Calculated properties

crystal  space group  system  functional  result
InP  -  (110) film, about 10 Å thick, with N for the outermost P  AM05  valence band maximum below the vacuum level 4.69 eV
rhombohedral Cd6Hg2SSeTe6  R3m, rhombohedral  -  Stillinger-Weber (force field)  compression modulus 46 GPa
NiAs-type CrTe  P63/mmc  (10-10) surface, 10.7 Å film  GGA-PBE  work function Φ 4.47 eV
(11-20) trigonal Al3N4Sc surface  P3m1, trigonal  slab thickness = 4.8 Å  HSE06 hybrid DFT  theoretical band gap Eg 2.96 eV